When the neutral gold vacancy (V(Au)) (next to 9 Au and 3 In) in rhombohedral Au2Ag2In (R3m) (35-atom supercell, elemental reference states) is calculated with AM05 (remark: doubtful: it includes the strain energy of another functional's geometry), the ΔEf is 0.9 eV. We ran r2SCAN meta-GGA on cubic CaYAgCu (F-43m) and found that its unit-cell edge length a is 7.125 Å. When rhombohedral CaGaBSnO6 (R3) is calculated with SevenNet-0 (machine-learned potential), the bulk modulus is 96 GPa. We ran HSE06 hybrid DFT on the (001) surface of La5P4As (Immm) (10.6 Å film) and found that its electronic density of states near the Fermi level (within about 0.2 eV) is 0.171 states/eV per atom. When tetragonal CoNiCuAl3 (P4mm) is calculated with MACE-MPA-0 (machine-learned potential), the C44 is 107.5 GPa, the Hill-averaged Poisson ratio is 0.310, the speed of sound (longitudinal, polycrystalline) is 6.555 km s⁻¹, the polycrystalline transverse sound velocity is 3.442 km s⁻¹ and the θD^el is 498.2 K. We ran vdW-DF-cx on a (10-10) slab of trigonal Ca2Cu3 (P-3m1) (d_slab = 10.6 Å) and found that its E_surf is 1.4 J/m^2. We ran HSE06 hybrid DFT on a (100) slab of tetragonal WCoNi2 (I4/mmm) (d_slab = 3.5 Å) (remark: doubtful: the cells may be in different spin or electronic states, so their differences needn't come from the stated change) and found that its electronic density of states near the Fermi level (within about 0.2 eV) is 0.644 states/eV per atom. When a (001) slab of tetragonal LaCo4B4 (P4_2/n) (d_slab = 7.5 Å) is calculated with HISS, the work function is 3.5 eV. We ran WC on a (001) slab of monoclinic Mg2Pd2Ga3 (C2/m) (d_slab = 6.2 Å) (remark: doubtful: it includes the strain energy of another functional's geometry) and found that its E_surf is 1.5 J/m^2. When a titanium atom occupying a lanthanum lattice site (Ti(La)) (next to 3 H) in hexagonal La2Se2HF (P-6m2) (on 1 of 8 sublattice sites) is calculated with r2SCAN meta-GGA (remark: doubtful), the maximum local spin moment is 0.716 μ_B. We ran HISS on a (010) slab of orthorhombic ordered Cd0.5Hg0.5Se0.5Te0.5 (Pmc2_1) (d_slab = 7.7 Å) (remark: doubtful: it includes the strain energy of another functional's geometry) and found that its E_surf is 0.2 J/m^2. When trigonal Rb6Te5Se (P31m) is calculated with SevenNet-0+D3(BJ) (machine-learned potential) (remark: doubtful: it relaxed to a cell whose proportions differ from the given one's by over 8%), the volume is 43 A^3/atom.